Mg4ZnCdO6 in C2/m; DFT (PBEsol); calculated bandgap: 2.5 eV
Sn3Ge2SiN8 in R3m, pressure: 3 GPa; HSE06 hybrid DFT; calculated bandgap: 2.1 eV
zinc-blende CoN, pressure: 3 GPa; HISS; calculated bandgap: 0.0 eV
CsGeSbCl6 in P312, keeping the CsGeSbBr6 lattice; r2SCAN0; calculated bandgap: 4.5 eV
TiSHI in R3m; DFT-LDA; calculated bandgap: 0.7 eV
Mn2RhB2 (manganese rhodium boride) in Cmmm, under +4.5% shear between [010] and [001]; HSE12s; calculated bandgap: 0.0 eV
MgCd6Se5Te2 in R3m; HSE06 hybrid DFT; calculated bandgap: 0.9 eV
CaAgSi3 (calcium silver silicide) in I4mm; HSE06 hybrid DFT; calculated bandgap: 0.0 eV
BiSe2 (bismuth selenide) in P-1; SCAN+rVV10; calculated bandgap: 0.5 eV
intermetallic CoNiCuAl2 in P3m1, under +4.5% shear between [0001] and [1-100]; rSCAN; calculated bandgap: 0.0 eV
intermetallic HfPtPd2 in P4/mmm; HSE12; calculated bandgap: 0.0 eV
MgCdZn4Se2Te4 in C222; DD-RSH-CAM; calculated bandgap: 2.4 eV
Ca2TaNO3 in Cmcm, keeping the Sr2TaNO3 lattice; DFT (PBEsol); calculated bandgap: 0.9 eV
In2Ga2PAs3 in R3m, at 2 GPa; r2SCAN meta-GGA; calculated bandgap: 0.3 eV
CaMg2Te3 (calcium magnesium telluride) in C2/m; DSH; calculated bandgap: 2.0 eV
intermetallic Co2Pt8ZnCd in I4/mmm, pressure: 15 GPa; PBEsol+DMFT; calculated bandgap: 0.0 eV